Task: estimate the CHGNet 0.3.0+D3(BJ) (machine-learned potential) result for a two-dimensional crystal of ordered GaTe0.5Se0.5 (space group R3m) (3L).
Answer: energy of cleavage 0.4 J/m²

Q: What does PBE+D3 give for a sheet of Sb2Te3 (space group R-3m) (1 layer)?
A: The energy of cleavage is 0.4 J/m².

Q: What does LDA give for a two-dimensional crystal of SnPtS2Se2 (space group P2/m) (1-layer)?
A: The energy of cleavage is 0.3 J/m².

Q: What does rVV10 give for a two-dimensional crystal of CuCrBr4 (space group P2/m) (1-layer)?
A: The energy of cleavage is 0.3 J/m².

Task: estimate the LDA result for a two-dimensional crystal of β-MgCl2 (space group P-3m1) (2L).
Answer: energy of cleavage 0.2 J/m²

Q: What does LDA give for a two-dimensional crystal of ZrSnS4 (space group P2/m) (2L)?
A: The energy of cleavage is 0.3 J/m².

Q: What does rev-vdW-DF2 give for a two-dimensional crystal of 4H-NbSe2 (space group P-6m2) (4L) (remark: doubtful: the k-mesh, or the interpolation on it, may be too coarse)?
A: The energy of cleavage is 0.4 J/m².

Task: estimate the r2SCAN+rVV10 result for a two-dimensional crystal of CrBr2 (space group C2/m) (4L) (remark: not the ground state).
Answer: energy of cleavage 0.2 J/m²